Computed values

| Compound | Case | Functional | Remark | Static permittivity perpendicular to c (at fixed strain) | Static permittivity along c (at fixed strain) |
|---|---|---|---|---|---|
| Zn-Si co-doped wurtzite GaN with 8.33% Zn and 8.33% Si on the cation sites | (0001) layer biaxially strained by -2%, one Ga40Zn4Si4N48 quasirandom cell, no configurational averaging | r2SCAN+rVV10 | not checked against measurements | 9.26 | 10.65 |